Calculated properties

WMoS3Te (P3m1), +1% (0001) biaxial strain
functional: PBE+D3(BJ)
average volume per atom: 19 A^3/atom

RbGa3C5 (Amm2)
functional: GGA-PBEsol
E_f: 0.8 eV per atom

Mg3ZnSe4 (P3m1)
functional: LDA
electron effective mass m*: 0.15 m₀

Al2PdAu (Fm-3m)
functional: PET-OMat-S (machine-learned potential)
compression modulus: 140 GPa